Simulation summary

crystal  symmetry  system  functional  remark  result
tetragonal ZrNb2N  P4/nmm  -  HSE  -  density of states within about 0.4 eV of the Fermi level 0.569 states/eV per atom
orthorhombic Sc3GeS2  Immm  -  GGA-PBEsol  -  density of states within about 0.4 eV of the Fermi level 0.328 states/eV per atom
VZnAlGa  Pmm2  4 + 4 superlattice  GGA-PBEsol  -  density of states within about 0.4 eV of the Fermi level 0.572 states/eV per atom
monoclinic OsRuAl4  P2_1/c  2 + 2 superlattice  TASK  doubtful: differences from other cells or methods may come from unequal k-meshes, smearings or other settings  density of states within about 0.4 eV of the Fermi level 0.323 states/eV per atom
L12 TiZn3  -  -  r²SCAN+rVV10  -  density of states within about 0.4 eV of the Fermi level 0.691 states/eV per atom
PdAu4  Immm  -  r²SCAN  -  density of states within about 0.4 eV of the Fermi level 0.323 states/eV per atom
tetragonal Li4Ni  I4/mmm  -  BEEF-vdW  doubtful: the average over energy may be far from the value at the Fermi level itself, and can even change the other way  density of states within about 0.4 eV of the Fermi level 0.651 states/eV per atom
monoclinic CrIrCo  P2_1/m  -  LDA  -  density of states within about 0.4 eV of the Fermi level 1.022 states/eV per atom
CaCu2O3  Pmmn  -  r²SCAN  -  density of states within about 0.4 eV of the Fermi level 0.278 states/eV per atom
cubic KFeO3  Pm-3m  -  BLYP  -  density of states within about 0.4 eV of the Fermi level 0.427 states/eV per atom; spin polarisation near the Fermi level -42.80 %; largest spin moment on one atom 2.478 μB
orthorhombic LaNi2In  Pmma  -  WC  -  density of states within about 0.4 eV of the Fermi level 0.677 states/eV per atom
tetragonal Hf4GaGe  P4/mbm  2 + 2 superlattice  rMS-RPBEl  doubtful  density of states within about 0.4 eV of the Fermi level 0.719 states/eV per atom
MnCu  Pmma  2 + 2 superlattice  OFR2  -  density of states within about 0.4 eV of the Fermi level 0.948 states/eV per atom
trigonal TiCo2AsP  P-3m1  2 + 2 superlattice  r²SCAN  doubtful: the average over energy may be far from the value at the Fermi level itself, and can even change the other way  density of states within about 0.4 eV of the Fermi level 0.745 states/eV per atom
orthorhombic ScHf2As  Cmcm  -  MS0  -  density of states within about 0.4 eV of the Fermi level 0.760 states/eV per atom
cubic LuLa3O  Pm-3m  -  r²SCAN+D3(BJ)-ATM  -  density of states within about 0.4 eV of the Fermi level 0.858 states/eV per atom